At the DFT (r2SCAN) level, Cd2OS [I-42d, tetragonal] shows a shear modulus of 16 GPa and a Young's modulus of 46 GPa.

At the hybrid DFT (HSE06) level, ULa2O6 [P2_12_12_1, orthorhombic] shows a computed least direct gap of 4.08 eV.

At the r2SCAN+rVV10 level, AlBe4C2N [P3m1, trigonal] shows a shear modulus of 185 GPa and a Young's modulus of 425 GPa.

According to DFT (r2SCAN), Cu3Nd4Sb8 [P-42m, tetragonal] has a density of 7.60 g/cm³, an energy above competing phases of -1 meV/atom and a states at Fermi level of 0.29 per eV per atom.